Calculated properties

Ba2TiRuO6 (Amm2), +1.5% biaxial strain in the (001) plane | r²SCAN (remark: doubtful) | magnetic moment: 0.20 μB/atom